Simulation summary

Formula, Symmetry, Method, Result
BaMoRuP2, "I-4m2, tetragonal", r2SCAN, mean Bader charge (Ba) 1.32 e; mean Bader charge (Mo) 0.76 e; mean Bader charge (Ru) -0.19 e; mean Bader charge (P) -0.95 e
Cs2MnI2Br4, "I4/mmm, tetragonal", r2SCAN+U+rVV10, mean Bader charge (Cs) 0.85 e; mean Bader charge (Mn) 1.33 e; mean Bader charge (I) -0.34 e; mean Bader charge (Br) -0.59 e